Computed values

* orthorhombic Ta₂AsP [Imm2], 3:3 superlattice: r2SCAN meta-GGA cell volume per atom 16.6 Å³ per atom